Simulation summary

Q: What does DFT (PBEsol) give for a substitutional Cl impurity at the Br site (site 2 of 6) in triclinic RbAg3Br6 [P1] (5.56% Cl substitution)?
A: The calculated largest spacing between adjacent energy levels near the Fermi level is 1.643 eV and the calculated HOMO-LUMO energy gap ΔEHL is 0.000 eV.

Task: estimate the r2SCAN+D3(BJ) result for InGaB2As3Sb [P1].
Answer: electronic density of states near the Fermi level (within about 0.4 eV) 0.090 states/eV per atom

Task: estimate the HSE06 hybrid DFT result for a neutral As vacancy (site 1 of 7) in InGa5AlAs7 [R3m] (42-atom cell, from the pure elements) (remark: doubtful: it includes the strain energy of another functional's geometry).
Answer: E_f 3.95 eV

Task: estimate the SCAN result for the neutral Nb vacancy in tetragonal Ta2Nb2Mn [I4/mmm] (25-site supercell, all Δμ = 0 relative to the elemental phases) (remark: doubtful: it includes the strain energy of another functional's geometry).
Answer: E_f 2.94 eV

Task: estimate the DFT (PBEsol) result for monoclinic LiPoO2Br [P2_1/m].
Answer: bulk modulus K 39 GPa

Q: What does DFT (PBEsol) give for tetragonal Sc4GeS3(100) [I4/mmm] (d_slab = 5.2 Å) (remark: doubtful)?
A: The work function φ is 3.53 eV.

Task: estimate the r2SCAN meta-GGA result for a substitutional Sb impurity at the Se site (site 3 of 3) in monoclinic ordered KTe0.5Se1.5 [P2_1/c] (on 1 of 12 sublattice sites).
Answer: mean dopant–nearest-neighbour distance 2.520 Å and change in average atomic volume 1.338 %

Q: What does HLE17 give for monoclinic Cs2NH5 [Cm] (remark: doubtful)?
A: The CBM effective mass is 0.99 m₀.

Task: estimate the r2SCAN meta-GGA result for cubic VCrIrSi [F-43m].
Answer: E_f -0.48 eV atom⁻¹

Task: estimate the HSE06 hybrid DFT result for the (001) surface of Sr2AgGe2 [C2/m] (9.8 Å film).
Answer: work function φ 3.09 eV

Task: estimate the r2SCAN meta-GGA result for cubic Ni6Ga2N [Fm-3m].
Answer: V/N 10.7 Å^3/atom

Task: estimate the LDA (VWN) result for tetragonal MnSi2(001) [I4/mmm] (d_slab = 3.7 Å) (remark: doubtful: it includes the strain energy of another functional's geometry).
Answer: surface energy per unit area 2.52 J/m²

Q: What does DFT-LDA give for W at a substitutional site (site 2 of 3) in open-framework Si (Si24) [Cmcm] (on 1 of 36 sublattice sites) (remark: doubtful: it includes the strain energy of another functional's geometry)?
A: The substitution energy is 4.12 eV.

Task: estimate the r2SCAN+D3(BJ)-ATM+SOC result for rhombohedral MgYSc2Zn4 [R-3m].
Answer: electronic density of states near the Fermi level (within about 0.4 eV) 0.598 states/eV per atom

Q: What does vdW-DF-C09 give for tetragonal Hf5MoRu4(101) [P4/mmm] (d_slab = 6.3 Å) (remark: doubtful: it includes the strain energy of another functional's geometry)?
A: The surface energy per unit area is 3.28 J/m².

Q: What does r2SCAN+D4 give for rhombohedral Ba2AuCu [R3m]?
A: The E_f is -0.35 eV atom⁻¹.

Task: estimate the HSEsol result for the (110) surface of Ca2PtPd [Fm-3m] (4.9 Å film).
Answer: work function φ 3.03 eV

Q: What does rVV10 give for an ultrathin sheet of hexagonal SnZnSe2 [P6_3mc] (1 layer thick) (remark: doubtful)?
A: The VBM depth below vacuum is 6.27 eV.

Q: What does BEEF-vdW give for a sheet of MoVS3Se [Pm] (1 layer) (remark: doubtful: it includes the strain energy of another functional's geometry)?
A: The E_f is -0.77 eV atom⁻¹.

Task: estimate the r2SCAN meta-GGA result for a substitutional Se impurity at the S site in rhombohedral HgIn4P4S [R3m] (on 1 of 4 sublattice sites).
Answer: substitution energy 0.06 eV

Q: What does EV93 give for monoclinic KMnCl3(010) [P2_1/m] (d_slab = 7.8 Å) (remark: not the ground state)?
A: The electron affinity χ is 2.84 eV.

Task: estimate the r2SCAN meta-GGA result for the (10-10) surface of Sc3Pt2Sn3 [P-62m] (6.4 Å film).
Answer: work function φ 3.92 eV

Task: estimate the DFT (PBEsol) result for Ir substituting for Li (3-fold site) in Li2O [Pnma] (12.5% Ir).
Answer: calculated HOMO-LUMO energy gap ΔEHL 0.000 eV

Q: What does optB88-vdW give for a substitutional Pb impurity at the Mg site in tetragonal BaMg2Ge2 [I4/mmm] (on 1 of 10 sublattice sites)?
A: The electronic density of states near the Fermi level (within about 0.4 eV) is 0.406 states/eV per atom.